HSE06 gives interstitial H in rhombohedral YOF in R-3m a distance from the H atom to its nearest neighbour, O (charge +1) of 0.96 Å.
r2SCAN gives Hᵢ in t-zirconia a distance from the H atom to its nearest neighbour, O (charge +1) of 1.03 Å.
HSE06 predicts that interstitial H in B-Ta2O5 in C2/c has a distance from the H atom to its nearest neighbour, O (charge +1) of 0.98 Å, a distance from the H atom to its nearest neighbour, O (charge 0) of 0.98 Å and a distance from the H atom to its nearest neighbour, Ta (charge -1) of 1.85 Å.
HSE06 gives interstitial H in ceria (CeO2) in Fm-3m a distance from the H atom to its nearest neighbour, O (charge +1) of 0.97 Å and a distance from the H atom to its nearest neighbour, O (charge 0) of 0.97 Å.
DD-RSH-CAM gives Hᵢ in C-type yttrium oxide a distance from the H atom to its nearest neighbour, O (charge +1) of 0.97 Å and a distance from the H atom to its nearest neighbour, Y (charge -1) of 2.30 Å.
r2SCAN predicts that interstitial H in WO3 in P21/c has a distance from the H atom to its nearest neighbour, O (charge +1) of 1.00 Å.
DD-RSH-CAM predicts that H_{O} in ferroelectric lithium niobate in R3c, rhombohedral has a distance from the H atom to its nearest neighbour, O (charge +3) of 0.96 Å, a displacement of the H atom from the lattice site (charge +3) of 2.91 Å, a distance from the H atom to its nearest neighbour, Nb (charge +1) of 2.02 Å, a displacement of the H atom from the lattice site (charge +1) of 0.08 Å, a distance from the H atom to its nearest neighbour, Nb (charge 0) of 1.98 Å and a displacement of the H atom from the lattice site (charge 0) of 0.05 Å.
r2SCAN predicts that Hᵢ in zirconium silicate (ZrSiO₄) in I4₁/amd, tetragonal has a distance from the H atom to its nearest neighbour, O (charge +1) of 1.03 Å.
r2SCAN predicts that Hᵢ in cubic scandium oxide has a distance from the H atom to its nearest neighbour, O (charge +1) of 1.01 Å.
DD-RSH-CAM predicts that Hᵢ in alpha-alumina in R3̄c, rhombohedral has a distance from the H atom to its nearest neighbour, O (charge +1) of 0.97 Å and a distance from the H atom to its nearest neighbour, Al (charge -1) of 1.66 Å.
DD-RSH-CAM gives Hᵢ in α-quartz germanium dioxide a distance from the H atom to its nearest neighbour, O (charge +1) of 0.97 Å and a distance from the H atom to its nearest neighbour, Ge (charge -1) of 1.53 Å.
HSE06 gives interstitial H in rhombohedral BaTiO3 in R3m a distance from the H atom to its nearest neighbour, O (charge +1) of 0.96 Å and a distance from the H atom to its nearest neighbour, O (charge 0) of 0.96 Å.